DFT results

r2SCAN+D3(BJ) run on TaW₃S₂Se₆ (space group No. 156), Bi(S) (site 2 of 2), 1 out of 6 finished: substitutional energy = 2.93 eV
DFT-PBEsol run on TaCu₃ (space group No. 123), Ni(Cu) (13-fold site), 1 out of 24 finished: DOS within ~0.4 eV of E_F = 0.596 states/eV per atom
hybrid DFT (HSE06) run on SrCoRuGe₂ (space group No. 119) finished: calculated band-gap energy = 0.00 eV
DFT (LDA) run on V₂MnBr₆ (space group No. 12) (remark: not the ground state; doubtful: it includes the strain energy of another functional's geometry) finished: E_form = -1.01 eV/atom
r2SCAN+D3(BJ)-ATM run on zirconium diselenide (space group No. 166), nanosheet, 2-layer-thick film finished: directionally averaged hole effective mass (harmonic mean) = 0.203 m_0
rev-vdW-DF2 run on La₂Ir (10-10) surface (space group No. 164), 10.9 Å slab (remark: doubtful: it includes the strain energy of another functional's geometry) finished: E_surf = 0.99 J/m^2
DFT-PBEsol run on GdNiP (space group No. 194), Co(Ni), 1 out of 12 finished: DOS within ~0.4 eV of E_F = 0.524 states/eV per atom, spin polarization near E_F = 10.56 %, total spin magnetic moment of the cell = 85.62 μB, maximum spin magnetic moment on a single atom = 7.018 μB
MN15 run on orthorhombic barium orthosilicate finished: calculated widest gap in the density of states around E_F = 7.996 eV, calculated gap between the highest occupied and lowest unoccupied levels = 7.996 eV
hybrid DFT (HSE06) run on In4GaP3As2 (space group Imm2), (100) surface, 6.2 Å film finished: ionization energy = 5.56 eV
hybrid DFT (HSE06) run on lead(II,IV) oxide (space group No. 55), Pd(Pb) (site 1 of 2), 1 out of 12 finished: calculated widest gap in the density of states around E_F = 1.878 eV, calculated gap between the highest occupied and lowest unoccupied levels = 1.878 eV [observed: undoped Pb3O4 (red lead, P42/mbc): band gap = 2.14 eV]
DFT (r2SCAN) run on ordered Sn₀.₅Ge₀.₅C (space group No. 38) finished: mean atomic volume = 19.4 Å3/atom
hybrid DFT (HSE06) run on WRh5 (space group Amm2), (010) surface, 8.2 Å film finished: calculated band-gap energy = 0.00 eV
hybrid DFT (HSE06) run on 1T-TiS2 (space group P-3m1), Pt substituting for Ti, 1 in 9 (remark: doubtful: it includes the strain energy of another functional's geometry) finished: substitutional energy = 3.56 eV
WC run on NiSbAs (010) surface (space group No. 31), 9.8 Å slab finished: electron work function = 4.53 eV
PBEsol+DMFT run on Co8In (space group I4/mmm), (001) surface, 7.1 Å film finished: calculated band-gap energy = 0.00 eV
hybrid DFT (HSE06) run on CoGe2 (space group I4/mcm), (101) surface, 7.5 Å film finished: calculated band-gap energy = 0.00 eV [observed: bulk CoGe2 (phase not stated): band gap = 0 eV (metallic, no gap)]